DFT results

formula & symmetry & functional & result \\
\hline
ZrTaN & No. 129 & r2SCAN & resistivity times mean free path along worst axis 15.0 ×10⁻¹⁶ Ω m² \\
BaCaLa$_{2}$Te$_{4}$ & No. 10 & r²SCAN+rVV10 & resistivity times mean free path along worst axis 29.3 ×10⁻¹⁶ Ω m² \\
Ti$_{2}$N (dititanium nitride) & No. 166 & r2SCAN & resistivity times mean free path along worst axis 41.0 ×10⁻¹⁶ Ω m² \\
Ti$_{2}$VSn & No. 40 & r2SCAN & resistivity times mean free path along worst axis 41.0 ×10⁻¹⁶ Ω m² \\
La$_{6}$AgGa & No. 139 & r2SCAN & resistivity times mean free path along worst axis 99.7 ×10⁻¹⁶ Ω m² \\
ZrAl2Ge & I4/mmm & r2SCAN & resistivity times mean free path along worst axis 16.5 ×10⁻¹⁶ Ω m² \\
Ce$_{6}$NbO$_{12}$ & No. 148 & r²SCAN+U & resistivity times mean free path along worst axis 186 ×10⁻¹⁶ Ω m²; spin polarisation of current 100 % \\
Ca$_{3}$PdIn$_{3}$Si$_{2}$ & No. 189 & r2SCAN & resistivity times mean free path along worst axis 32.7 ×10⁻¹⁶ Ω m² \\
La4GeSbSe2 & P2/m & r²SCAN+rVV10 & resistivity times mean free path along worst axis 33.2 ×10⁻¹⁶ Ω m² \\
Ti2V2Rh & I4/mmm & r2SCAN & resistivity times mean free path along worst axis 35.4 ×10⁻¹⁶ Ω m² \\
LiPd2Sn2 & P-3m1 & r2SCAN & resistivity times mean free path along worst axis 16.6 ×10⁻¹⁶ Ω m² \\
YMg$_{2}$Ga$_{2}$ & No. 139 & r2SCAN & resistivity times mean free path along worst axis 22.1 ×10⁻¹⁶ Ω m² \\
CeAgAl$_{3}$ & No. 107 & r2SCAN & resistivity times mean free path along worst axis 28.2 ×10⁻¹⁶ Ω m² \\
W$_{2}$Ir$_{2}$PtB$_{5}$ & No. 44 & r2SCAN & resistivity times mean free path along worst axis 31.7 ×10⁻¹⁶ Ω m² \\
ScAuGe & No. 187 & r2SCAN & resistivity times mean free path along worst axis 130 ×10⁻¹⁶ Ω m² \\
YCuZn & C2/m & r2SCAN & resistivity times mean free path along worst axis 21.6 ×10⁻¹⁶ Ω m² \\